{"compound": "delafossite cuprous aluminate (01-12)", "space_group": "R-3m", "method": "r2SCAN+rVV10", "ionization potential [eV]": 4.79}
{"compound": "AuGaO2", "space_group": "R-3m", "system": "start: HSE06", "method": "G0W0 from HSE06", "least direct gap by G0W0 from HSE06 [eV]": 3.21, "excess of the least direct gap over the band gap by G0W0 from HSE06 [eV]": 1.76}